Simulation summary

HSE06 predicts that Ga on N's site in wurtzite GaN [P63mc] (charge 0, spin 1, about C3v symmetry, nucleus: Ga with 4 N at 1.93 to 1.96 Å, 4.98 Å from the atom with the most spin, mean of 6 alike) (remark: the isotropic part lacks core polarization) has a ⁶⁹Ga A-tensor eigenvalue of least magnitude of 21.5 MHz, an intermediate-magnitude principal value of the ⁶⁹Ga hyperfine tensor of 21.9 MHz and a largest-magnitude principal value of the ⁶⁹Ga hyperfine tensor of 27.3 MHz.

HSE06 gives a substitutional C impurity at the O site (C_O) in monoclinic Ga2O3 (charge +3, spin 1/2, on the O site with 3 Ga at a mean 1.91 Å, about C1 symmetry, nucleus: Ga with 3 O at 1.81 to 1.86 Å and 1 C at 2.01 Å, 2.01 Å from the atom with the most spin) (remark: this charge is never the stable one; the isotropic part lacks core polarization) a ⁶⁹Ga A-tensor eigenvalue of least magnitude of 33.7 MHz, an intermediate-magnitude principal value of the ⁶⁹Ga hyperfine tensor of 43.7 MHz and a largest-magnitude principal value of the ⁶⁹Ga hyperfine tensor of 84.8 MHz.

HSE06 gives a substitutional Sb impurity at the Ga site (Sb_Ga) in indium gallium zinc oxide (InGaZnO4) [P2/m] (Ga and Zn ordered in rows, charge +1, spin 1/2, about Cs symmetry, nucleus: Ga with 5 O at 1.85 to 2.24 Å, 3.43 Å from the atom with the most spin, mean of 2 alike) (remark: this charge is never the stable one; the isotropic part lacks core polarization) a ⁶⁹Ga A-tensor eigenvalue of least magnitude of 131 MHz, an intermediate-magnitude principal value of the ⁶⁹Ga hyperfine tensor of 131 MHz and a largest-magnitude principal value of the ⁶⁹Ga hyperfine tensor of 149 MHz.